the oxygen-vacancy–hydrogen complex near the interface of Al2O3-capped GaN(0001) (interface 2, GaN (000-1) (N face)/amorphous Al2O3, d = 1.1 Å into the Al2O3) was studied in r2SCAN (remark: one site in one model; the defect moves or rebonds away from this site; a lower structure may be missing; the passivant doesn't stay bonded at the defect; its depth differs with its charge; not checked against measurements), where its ΔE_rxn for passivation at E_F = (E_C + E_V)/2 of GaN (molecular H2 reservoir, negative = exothermic) equals 0.78 eV.